Simulation summary

Formula & Space group & Case & Theory & Surface formation energy [J/m^2] \\
\hline
Pt1 Rh2 Zr1 & P4/mmm & (100) surface plane, terminated by a half-occupied layer of RhPt, with ZrRh beneath & r2SCAN & 2.62 \\
2H-AgGaO2 & P63/mmc & (10-11) surface, ending in half a plane of Ga over O & r2SCAN & 1.28 \\
Fe1 O6 Pd1 Te1 & P4$_2$nm & (100) surface plane, O-terminated, with 2 O beneath & r2SCAN & 1.03 \\
Hf3 N4 Zr1 & P6$_3$/mmc & (10$\bar{1}$0) surface plane, terminated by Zr (out of Hf$_2$ZrN$_2$), with 2 N (out of Hf$_2$N$_4$), 2 Hf (out of Hf$_2$ZrN$_2$), ZrN$_2$ (out of Hf$_2$ZrN$_2$), Hf$_2$N$_2$ (out of Hf$_2$N$_4$), Hf$_2$N$_2$ (out of Hf$_2$ZrN$_2$) and Hf$_2$ZrN$_2$ beneath & r2SCAN & 2.06 \\
Al1 Pd1 Yb1 & Pnma & (001) surface plane, Yb-terminated, with Pd beneath & r2SCAN & 1.32 \\
Mg1 O4 Sc2 & Fd$\bar{3}$m & (110) surface plane, terminated by a half-occupied layer of O, with a half-occupied layer of Sc, a half-occupied layer of O and MgScO$_2$ beneath & r2SCAN & 1.84 \\
B4 Ni1 Tm1 & Pbam & (211) surface plane, B4 Ni1 Tm1-terminated, with B4 Ni1 Tm1 beneath & r2SCAN & 2.00 \\
Al1 Ga1 Pt4 Sc2 & P$\bar{3}$m1 & (10$\bar{1}$0) surface plane, terminated by a half-occupied layer of GaAl, with ScPt$_2$ beneath & r2SCAN & 1.71 \\
1T-GeI$_2$ & - & (10$\bar{1}$0) surface plane, I-terminated, with Ge beneath & r2SCAN+rVV10 & 0.25 \\
Zr2PSe2 & R-3m & (0001) surface, ending in Se over Zr & r2SCAN+rVV10 & 0.19 \\
spinel Y$_2$MgSe$_4$ & - & (111) surface plane, terminated by a half-occupied layer of Y, with Mg beneath & r2SCAN+rVV10 & 0.83 \\
Ag3 S2 Se2 V1 & Cmm2 & (010) surface plane, terminated by a half-occupied layer of Ag, with S beneath & r2SCAN+rVV10 & 0.30 \\
Cu3 Nb1 Se1 Te3 & R3m & (11$\bar{2}$0) surface plane, terminated by a half-occupied layer of Cu$_2$Te$_2$, with CuNbTeSe beneath & r2SCAN+rVV10 & 0.70 \\
Mg6 S1 Se5 & C2/m & (10$\bar{1}$) surface plane, Mg6 S1 Se5-terminated, with Mg6 S1 Se5 beneath & r2SCAN & 0.41 \\
Al2 Co2 Si1 & P$\bar{3}$m1 & (10$\bar{1}$0) surface plane, terminated by a half-occupied layer of Si, with CoAl beneath & r2SCAN & 2.17 \\
α-SrCN$_2$ & - & (011) surface plane, N-terminated, with SrC beneath & r2SCAN & 0.44 \\
CuZn2AlSe4 & I-42m & (101) surface, ending in half a plane of Cu over Se & r2SCAN & 0.51 \\
LiRuO2 & Pnnm & (301) surface, ending in half a plane of LiRuO2 over LiRuO2 & r2SCAN & 1.60 \\
wurtzite ZnO & P6$_3$mc & (11$\bar{2}$0) surface plane, ZnO-terminated, with ZnO beneath & r2SCAN & 1.17 \\
alpha-AlF$_3$ & R$\bar{3}$c & (0001) surface plane, terminated by a half-occupied layer of F, with Al beneath & r2SCAN & 1.38 \\
orthorhombic BiCrO$_3$ & - & (001) surface plane, terminated by 2 O, with O beneath & r2SCAN+U & 1.18 \\
ScMgNi & Cmcm & (001) surface, ending in ScMgNi over ScMgNi & r2SCAN & 1.39 \\
Ag2 O4 Si1 Zn1 & I$\bar{4}$ & (110) surface plane, terminated by a half-occupied layer of AgZn, with O beneath & r2SCAN & 0.96 \\
Cu1 La1 Mn1 Se3 & P2$_1$/m & (001) surface plane, Se-terminated, with MnSe beneath & r2SCAN & 0.38 \\